Simulation summary

Calculations on Fr2O3Pu (space group Cmc21) with r2SCAN+U yield an abs(m_spin) on Pu (SOC) of 3.10 Bohr magnetons.
With r2SCAN meta-GGA, we obtain for AsNiPa (space group P-6m2) a volume-normalized absorption cross section of a small nanosphere in water (400–700 nm) of 13 μm²/μm³ and a volume-normalized absorption cross section of a small nanosphere in water (700–1350 nm) of 5.4 μm²/μm³.
With r2SCAN meta-GGA, we obtain for CsK2O4Rh (space group I-42m) a volume of 20.9 A^3/atom.
Calculations on NTe3Y3 (space group P21/c) with HSE06 hybrid DFT yield a calculated band gap of 1.79 eV.